Computed values

Calculations on Zr$_{6}$N$_{5}$ (C2/m, #12) with r²SCAN yield a rigidity modulus of 125 GPa and a Young's modulus of 316 GPa.
Calculations on Hg$_{2}$TeS (P3m1, #156) with r2SCAN+rVV10 yield a theoretical E$_{g}$ of 0.0 eV.
With HSE06, we obtain for MgZnTeSe (I212121) a theoretical E$_{g}$ of 2.4 eV.
With r²SCAN, we obtain for Sc31GaO32(O2)16 (Cm) a theoretical E$_{g}$ of 3.9 eV.
With r2SCAN+rVV10, we obtain for KCuO (I4/mmm, #139) a rigidity modulus of 16 GPa and a Young's modulus of 42 GPa.
Calculations on SrBi$_{2}$ (P2$_{1}$/m, #11) with r2SCAN+rVV10 yield a minimum anti-site pair energy of 1.79 eV.
Calculations on BiIn$_{2}$GaS$_{6}$ (P2$_{1}$/m, #11) with HSE06 with spin-orbit coupling yield a HSE06 Rashba fraction of the CBM spin texture of 0.00 %, a HSE06 VBM valley splitting of 0.000 meV and a difference between the minimum direct gap and the fundamental gap (HSE06+SOC) of 0.07 eV.
With r²SCAN, we obtain for Mn$_{3}$Ga$_{4}$ (P4/mmm, #123) an atomic volume of 15 Å³ per atom.
With r²SCAN, we obtain for the (10-12) surface of LaNiAs (P63/mmc) (no spin) a WF of 3.3 eV.
Calculations on LaAuGe(10$\bar{1}$2) (P6$_{3}$mc, #186) with r²SCAN (remark: on the first side of (10−12), N next to La, H to Ge and La) yield an E$_{a}$(NH$_{3}$* dissociation, r2SCAN) of 1.04 eV, a dissociative adsorption barrier of gas-phase NH$_{3}$ (r2SCAN) of 0.10 eV, an adsorption energy ΔE$_{ads}$ of NH$_{3}$ dissociated into neighboring fragments, calculated with r2SCAN of -1.31 eV and a r2SCAN TS energy for NH$_{3}$ dissociation relative to the gas-phase molecule and clean surface of 0.1 eV.
With r²SCAN, we obtain for GeIrTe (Pbca, #61) a formation energy of -0.2 eV/atom.
With r2SCAN+rVV10, we obtain for AgC2N3 (P3121) a bulk modulus K of 22 GPa.
With r²SCAN, we obtain for Ba2Zn3Si (Fmmm) an atomic volume of 28 Å³ per atom.
Calculations on the (0001) surface of Sc4TiN4 (R-3m) with r²SCAN yield a surface energy γ of 1.7 J m-2.
Calculations on LiInSiSe$_{4}$ (I$\bar{4}$, #82) with r2SCAN+rVV10 yield a formation energy of -0.8 eV/atom.
Calculations on V$_{5}$Se$_{4}$ (I4/m, #87) with PBEsol yield a net magnetization of 0.0 μB/atom.
Calculations on AgIn$_{3}$As$_{2}$Te$_{2}$ (P$\bar{4}$m2, #115) with HSE06 yield a p-type Fermi surface complexity factor calculated with the HSE06 hybrid functional of 0.6, a minimum effective mass of holes over all directions at the HSE06 level of 0.32 m₀, a m$_{h}$* in the heaviest direction (HSE06) of 0.61 m₀, a HSE06 minimum direct VB1–VB2 splitting near the VBM of 0.12 eV, an assured HSE06 complexity factor for holes of 0.6 and an assured DOS mass m$_{d}$* for holes from HSE06 of 0.27 m₀.
Calculations on DyVO3 (Pnma) with r2SCAN+U yield a Gibbs free energy of OH adsorption of -1.44 eV, an O₂ evolution overvoltage of 1.74 V, a reaction Gibbs energy ΔG of the OH-to-O step of 0.48 eV and an abs(ΔG_O* − ΔG_OH* − 1.6 eV) of 1.12 eV.
With r2SCAN+rVV10, we obtain for GaSb$_{2}$Te (P4/mmm, #123) a bulk modulus K of 58 GPa.
With r2SCAN, of the electrons alone, at long wavelengths, we obtain for PbMgO$_{3}$ (R3c, #161) a birefringence of 0.032 and a RI of 2.300.
With DD-RSH-CAM, as a correction to r2SCAN, we obtain for Li$_{4}$P$_{2}$O$_{7}$(010) (P$\bar{1}$, #2) a DD-RSH-CAM electron affinity of -0.80 eV and an IP (DD-RSH-CAM, most stable surface) of 10.01 eV.
With r²SCAN, we obtain for Pd4Ag5 (I4/mmm) a theoretical E$_{g}$ of 0.0 eV.
Calculations on zinc-blende CdTe (F-43m) with r2SCAN+rVV10 yield a net magnetization of 0.0 μB/atom.
With HSEsol, we obtain for Zn$_{8}$Ge$_{8}$Sb$_{15}$P (C2, #5) an atomic volume of 27 Å³ per atom.